DFT results

We ran ωB97M-V//ωB97X-D3(BJ) on gaseous Mg(SiMe3)Cl (name: chloro(trimethylsilyl)magnesium) and found that its Mg 3s character of the excess-electron orbital in the relaxed anion is 44 %, its Si 3p character of the excess-electron orbital in the relaxed anion is 11 %, its Si 3s character of the excess-electron orbital in the relaxed anion is 8 %, its contribution from outside the free atoms' occupied shells to the extra electron's orbital in the optimised anion is 30 % and its root-mean-square (RMS) radius of the orbital occupied by the extra electron in the geometry-optimized anion is 2.6 angstrom.